Computed values

Ge2SiN4 [P21/m], (010) surface, 7.6 Å film
functional: PBEsol
ionization potential (IP): 5.9 eV

CsICl2 [R-3m], (10-10) surface, 3.6 Å film
functional: HSE06@PBE
ionization potential (IP): 7.4 eV